Simulation summary

Q: What does DFT-r2SCAN give for ordered FeTe0.5Se1.5 [#6]?
A: The magnetic moment is 0.00 μB per atom.

Task: estimate the r2SCAN+rVV10 result for the uranium antimonide USb [#166].
Answer: magnetic moment 1.45 μB per atom